| crystal | case | theory | remark | s-orbital spin population in the atom's PAW sphere [electrons] | on-site p spin magnetisation within the PAW radius [electrons] |
|---|---|---|---|---|---|
| amorphous InGaZnO4 | O atom (neighbours Ga at 1.89 Å (which has 5 O), In at 2.04 Å (4 O), In at 2.25 Å (6 O); 4.06 Å from the defect) at an O vacancy holding one H (charge 0; as H on metal; the missing O was bonded to 1 In and 3 Zn; nearest metals Zn at 1.7 Å, Zn at 1.9 Å, Zn at 2.6 Å, In at 2.7 Å and Ga at 3.2 Å) | LAK on r2SCAN geometries | a learned potential made the glass; this form is never the stable one in HSE06 | 0.006 | 0.123 |